First-principles data

ordered PbHg₀.₅Zn₀.₅S₂ (P3m1, trigonal)
functional: DFT-r2SCAN
formation enthalpy: -0.5 eV per atom

Ti₂CuPb (P4/mmm, tetragonal)
functional: DFT-r2SCAN
remark: without LO-TO splitting
highest Γ-point phonon frequency: 286 1/cm

YZr₂NbO₈ (I-4, tetragonal)
functional: DFT-HSE06
calculated minimum vertical band gap: 5.274 eV

In₃Al₂NSb₄ (R3m, rhombohedral)
functional: MS0
density of states within about 0.2 eV of the Fermi energy: 0.143 states/eV per atom